First-principles data

When an In atom (bonded to 5 O at 2.03 to 2.15 Å) in low-density amorphous InGaZnO₄ (5.53 g/cm³) (defect-free, melt-quenched sample 5) is calculated with HSE06 on r2SCAN geometries (remark: such values missed their lab check, which had only other elements; a learned potential made the glass), the ¹¹⁵In C_Q is 346 MHz.
When an In atom (bonded to 6 O; 3.84 Å from the defect) at an O vacancy (charge 0; the missing O was bonded to 1 In and 2 Ga; nearest metals Ga at 1.6 Å, Ga at 1.9 Å, In at 2.0 Å, Ga at 3.2 Å and In at 3.2 Å) in amorphous In-Ga oxide (In:Ga = 3:1) is calculated with LAK on r2SCAN geometries (remark: such values missed their lab check, which had only other elements; a learned potential made the glass), the ¹¹⁵In C_Q is -186 MHz.
When wurtzite GaN containing 8.33 at.% boron relative to total cations (film orientation (0001), -1% biaxial strain, single quasi-random Ga₄₄B₄N₄₈ supercell, lowest unconstrained path located for switching 48 formula units) is calculated with PBEsol (remark: not checked against measurements), the ferroelectric switching barrier is 116.4 meV per formula unit.
When one impact of a neutral 6.8 eV Xe atom on bare Pt(111) (incident at 30° from the normal, on a line that passes 1.11 Å from Pt at the top and 1.77 Å from Pt at the top, slab at 0 K, depths below the host's highest atom, negative above it) is calculated with r2SCAN molecular dynamics (remark: one trajectory, not a mean), the kinetic energy of the substrate at t = 1.3 fs is 0.00 eV, the kinetic energy of the substrate at t = 24 fs is 0.00 eV, the kinetic energy of the substrate at t = 44.4 fs is 0.00 eV, the kinetic energy of the substrate at t = 65 fs is 0.00 eV, the kinetic energy of the substrate at t = 86.3 fs is 0.04 eV and the kinetic energy of the substrate at t = 117.8 fs is 1.48 eV.
When Zr(NEtMe)4 adsorbed on β-Si3N4(0001) with 6.0 F and 6.0 NH per nm² (molecular adsorption, coverage 0.67 nm⁻²) is calculated with r2SCAN+rVV10, the net charge of the adsorbed species by Bader partitioning is 0.05 e and the change in vacuum level on adsorption is -0.13 eV.
We ran ωB97M-V//PBE0-D3(BJ) on the gas-phase reaction AlMe2(OH) → AlMe2 + OH (remark: not checked against measurements) and found that its BDE at 298 K is 552.9 kJ mol⁻¹, its ΔG (298 K, 1 bar) is 510 kJ mol⁻¹, its ΔG (500 K, 1 bar) is 480 kJ mol⁻¹ and its ΔG (700 K, 1 bar) is 451 kJ mol⁻¹.
When gaseous AlCl3(SMe2) (name: trichloro(dimethyl sulfide)aluminium) is calculated with ωB97M-V//ωB97X-D3(BJ), the S 3p AO contribution to the ionized MO (vertical ionization) is 56 %, the Cl 3p AO contribution to the ionized MO (vertical ionization) is 32 %, the H 1s AO contribution to the ionized MO (vertical ionization) is 7 % and the RMS radius of the vertically ionized orbital is 2.2 angstrom.
When the gas-phase dissociative ionization e⁻ + GaH2Ph → GaHPh⁺ + H + 2 e⁻ is calculated with PBE0-D3(BJ)//ωB97X-D3(BJ) (remark: not checked against measurements), the 0 K thermochemical limit for the reaction is 9.57 eV.
We ran transition-state theory on rev-vdW-DF2//r2SCAN+rVV10 on the reaction O-[C3H7Cl2Si]* + MoO2Cl2 → O-MoOCl2(O[C3H7Cl2Si])* at a full inhibitor layer of trichloro(propyl)silane (bound by Si(nPr)Cl3 + H* → SiC3H7Cl2* + HCl; 2.7 per nm²) on amorphous Al₂O₃ with 7.2 OH per 100 Å² of surface (lateral cell area 1.11 nm², under 10 Pa of gas) (remark: not checked against measurements; an unconfirmed saddle; one patch of a glass that a learned potential made; the product can fall back, so it assumes a further step that takes 1 s; the slab has a lower form; with estimated vibrations) and found that its log₁₀ of the net reaction rate per surface site (s⁻¹) at 250 °C, side reactions ignored is -7.4, its log₁₀ of the net reaction rate per surface site (s⁻¹) at 400 °C, side reactions ignored is -8.9 and its log₁₀ of the net reaction rate per surface site (s⁻¹) at 550 °C, side reactions ignored is -9.8.
We ran PBEsol on HSE06 geometries on the (Sb_Si–Zn_Si) defect complex in diamond cubic Si (Fd3̄m) (charge 0, spin 1/2, about Cs symmetry, nucleus: Sb with 3 Si at 2.54 Å and 1 Zn at 2.57 Å, part of the defect, 3.91 Å from the atom with the most spin) (remark: probably depends on the cell's size; the isotropic part lacks core polarization; in a test radical the isotropic part was over 25% off the all-electron value) and found that its A_iso(¹²¹Sb) is -31.2 MHz and its axial hyperfine parameter b of ¹²¹Sb (A∥ = A_iso + 2b) is 6.18 MHz.
When the reactant complex of the gas-phase reaction Hf(CH3O)3Cp + SiH3OH → Hf(OSiH3)(CH3O)2Cp + CH3OH (singlet; second reactant: a molecular model of a lone silanol, in its smallest model; surface modeled: silica) is calculated with PW6B95-D3(BJ)//ωB97X-D3(BJ) (remark: not checked against measurements), the ΔH_298 with respect to the isolated reactants is -48.4 kJ mol⁻¹.
We ran LDA on SrTiO₃ (perovskite, 4 f.u. cell, 1 Hf in place of Ti) (coherent (110) film on SrRuO₃, SG P1, axes apc ≤ bpc, monodomain, 0 K, const. strain) (remark: the same calculation in r2SCAN+rVV10 missed its lab check; for one orientation of the dopants; seems to include a switch that may be irreversible; the cell is polar, so this may be a frozen ferroelectric's response; omits the quantum motion that keeps real SrTiO3 non-polar) and found that its out-of-plane dielectric constant between fields of ±1 MV/cm is 191, its polarisation response to a 1 MV/cm field normal to the film, in the less polarisable sense is 16.14 μC cm⁻² and its dielectric energy storage density under 1 MV/cm perpendicular to the film for the stiffer field sign is 3.96 J/cm³.
When a Sn atom (in C6H18N3Sn; bonded to 3 N, and to Ru of the surface) of reacted Sn(NMe2)4 (split into C6H18N3Sn (on Ru) and C2H7N (with H from the slab, with no bond to the surface)) on Ru(0001) with 1 ML of H in fcc sites (adsorbed at a surface density of 0.99 × 10¹⁴ per cm²) is calculated with RPBE ΔSCF on r2SCAN+rVV10 geometries (remark: its lab check passed, but had no case like this; its calibration, in a metal, may not carry over; other products may be lower), the Sn 3d5/2 XPS peak position on a Fermi-referenced binding-energy scale calibrated with one measured line is 485.21 eV.
We ran r2SCAN+rVV10 on the removal of one surface atom as Mo(g) on Br adsorbed on clean Mo(110), coverage 1.2 nm⁻² (0.84 nm² slab cell) (remark: not checked against measurements; an upper bound) and found that its energy of removal at the most favourable site found, using surface ligands where any are needed is 7.21 eV.
We ran r2SCAN+rVV10 on Mo(CO)6 adsorbed on α-cristobalite SiO2(101) with 4.9 Cl per nm² (1.63 nm² cell) and found that its closest approach of the molecule's O to any surface Cl atom is 3.16 angstrom and its net Bader charge of the adsorbed molecule is -0.02 e.
We ran ωB97M-V//ωB97X-D3(BJ) on gaseous 2-C4F8 (name: (E)-octafluoro-2-butene) (remark: the ion is twisted about the double bond) and found that its adiabatic electron affinity is 0.87 eV.